First-principles data

InGaZnO4 (amorphous, quench rate = 270 K/ps), Zn atom (with a share of the trapped electrons; neighbours O at 1.98, 2.12 and 2.14 Å; nearest metal Zn at 2.57 Å; 1.67 Å from the defect) at an O vacancy (charge 0; the missing O was bonded to 1 In and 2 Zn; nearest metals Zn at 1.7 Å, Zn at 1.7 Å, In at 2.5 Å, Ga at 3.6 Å and Zn at 3.6 Å) by LAK ΔSCF on r²SCAN geometries (remark: not checked against measurements; a learned potential made the glass) => Zn 2p core-level binding energy shift relative to the Zn average in the defect-free film -0.34 eV